Computed values

r²SCAN gives Ir4Ho3Sr2Ge10 (#127) (face: (0 0 1), rich: Ge) a surface energy of the most stable (001) termination in the Ge-rich limit of 0.86 J/m^2 and a Φ of the (001) surface (lowest-energy termination, Ge-rich limit) of 3.04 eV.